Computed values

With hybrid DFT (HSE06), we obtain for BaGd3YSi3O13 (space group P63) a calculated direct band gap of 6.39 eV. With hybrid DFT (HSE06), we obtain for Ni2GeAs2TeO12 (space group P312) a calculated direct band gap of 4.48 eV, a calculated density of 5.71 g/cc and a signed distance to the hull of all other phases (positive above) of 125 meV per atom. Calculations on Mg2Zr3Sb3N (space group P63/mcm) with DFT (r2SCAN) yield a calculated density of 6.57 g/cc, a cohesive energy per atom of 4.43 eV atom⁻¹ and a density of states at the Fermi level of 0.467 per eV per atom. With DFT (r2SCAN), we obtain for the (010) CrB-type niobium monoboride surface (remark: on (010), nearest to Nb) a r2SCAN E_act for NH3_ads dissociation of 0.50 eV, a r2SCAN transition-state energy for NH3 dissociation of -0.66 eV and an adsorption energy ΔE_ads of NH3 dissociated into neighboring fragments, calculated with r2SCAN of -2.63 eV. Calculations on the (100) Mg9In14GeS32 surface (space group P1) with DFT (r2SCAN) (remark: may be polar) yield a surface formation energy of 0.58 J/m^2. Calculations on Rb6BaCa4Zr3O14 (space group C2/m) with DFT (r2SCAN) yield a heat of formation of -2.81 eV atom⁻¹. Calculations on magnesium germanium phosphide (space group P41212) with DFT (r2SCAN) yield a bulk modulus B of 64 GPa. With DFT (r2SCAN), we obtain for La2Au3Al (space group Pmm2) a bulk modulus B of 80 GPa. With DFT (r2SCAN), we obtain for the (20-21) GeSi surface (space group P-3m1) a surface formation energy of 1.23 J/m^2. Calculations on the (312) Ti3Os5Ge2 surface (space group I4/m) with DFT (r2SCAN) yield a surface formation energy of 2.66 J/m^2. With DFT (r2SCAN), we obtain for WFe4Pb2 (space group Ibam) a calculated Eg of 0.00 eV. Calculations on ZnTaSbO6 (space group P42nm) with hybrid DFT (HSE06) yield a net magnetic moment μ of 0.00 Bohr magnetons per atom. With DFT (r2SCAN), we obtain for strontium orthogermanate (space group Fd-3m) a modulus of rigidity (G) of 56 GPa and a Young's modulus E of 146 GPa. With HSE06+D3, we obtain for Zn9O8(OH)F (space group C2) a calculated density of 5.46 g/cc and a signed distance to the hull of all other phases (positive above) of 40 meV per atom. With r²SCAN+rVV10, we obtain for the (0001) CaTh2N3F surface (space group R-3m) a semilocal ionization energy of 3.02 eV and a χ (semilocal DFT) of 1.42 eV. With the study of a defect (r²SCAN, against HSE06's band edges), we obtain for the Ag interstitial in β-HfB2O5 an energy of formation of the defect with the Fermi energy at the gap centre, in the growth limit that favours it of 3.68 eV and an E_f(Ag_i) at EF = E_VBM + Eg/2 with μ_Ag at its elemental value of 3.68 eV.